r²SCAN gives YAg2Si2 (I4/mmm) a phonon energy below which half of the resistivity at 77 K lies of 14 meV.

r²SCAN predicts that hexagonal ScCd<sub>3</sub> (P6<sub>3</sub>/mmc, #194) has a phonon energy below which half of the resistivity at 77 K lies of 10 meV.

r²SCAN predicts that tetragonal ScPd<sub>6</sub>Sb (P4/mmm, #123) has a phonon energy below which half of the resistivity at 77 K lies of 9.3 meV.

r²SCAN gives Mn5Si3-type Zr<sub>5</sub>Si<sub>3</sub> (P6<sub>3</sub>/mcm, #193) a phonon energy below which half of the resistivity at 77 K lies of 17 meV.